DFT results

DFT-HSE06 run on La₃AuS₆ (space group P1̄, No. 2) finished: a = 4.564 Å, b = 6.849 Å, lattice parameter c = 8.544 Å, ρ = 5.158 g/cc, mean distance to the closest neighbouring atom = 2.599 Å, min. S–1NN distance = 2.354 Å
DFT-r2SCAN run on Pb₃S₂Se (space group C2/c, No. 15) finished: a = 7.396 Å, b = 12.83 Å, lattice parameter c = 7.401 Å, ρ = 7.670 g/cc, mean distance to the closest neighbouring atom = 2.984 Å, interaxial angle β in the conventional cell = 109.5 deg